## Cu₂ScMg in Fm3̄m, no. 225, +2% biaxial strain in the (111) plane, other dimensions held
SevenNet-l3i5 (machine-learned potential) results
remark: without LO-TO splitting
maximum zone-center phonon frequency (no LO-TO splitting): 235 1/cm

## Sr₂GeO₄ (strontium orthogermanate) in I4/mmm, no. 139, +2% biaxial strain in the (001) plane
r²SCAN+D3(BJ)-ATM results
remark: without LO-TO splitting
maximum zone-center phonon frequency (no LO-TO splitting): 592 1/cm

## WSe₃ (tungsten triselenide) in Im3̄, no. 204, -3% biaxial strain in the (001) plane, other dimensions held
DFT (PBEsol) results
remark: without LO-TO splitting
maximum zone-center phonon frequency (no LO-TO splitting): 298 1/cm

## ZnN2F2 in C2/m, at 0.5 GPa
HSE06+D3(BJ) results
remark: without LO-TO splitting
maximum zone-center phonon frequency (no LO-TO splitting): 2484 1/cm